a beta-RbMnCl3·2H2O(001) slab (H termination above Cl) was studied in r2SCAN+U, where its surface energy equals 0.2 J/m^2. a tetragonal GaCd2CuTe4(101) slab (I-42m) (half a plane of Cu termination above Te) was studied in r2SCAN+rVV10, where its surface energy equals 0.5 J/m^2. Within r2SCAN meta-GGA, a half-Heusler AlLiSi(100) slab (half a plane of Si termination above LiAl) is found to have a surface energy of 1.5 J/m^2. Within r2SCAN+rVV10, a monoclinic CsOH·3H2O(10-1) slab (P21/c) (H termination above CsH) is found to have a surface energy of 0.3 J/m^2. a cubic InAu2U(111) slab (Fm-3m) (half a plane of In termination above Au) was studied in r2SCAN meta-GGA, where its surface energy equals 1.1 J/m^2. a tetragonal Mo2EuTlO8(100) slab (P4/nnc) (2 O termination above 2 O and TlEuMo2) was studied in r2SCAN meta-GGA, where its surface energy equals 0.4 J/m^2. Within r2SCAN meta-GGA, a purple bronze Mo6TlO17(0001) slab (half a plane of Tl termination above O) is found to have a surface energy of 0.2 J/m^2. The (10-10) surface of ZnFeIrO6 (P-31c) (ending in FeO2 (out of FeIrO4) over IrO2 (out of FeIrO4) and Zn2O4) was studied in r2SCAN meta-GGA, where its surface energy equals 1.2 J/m^2.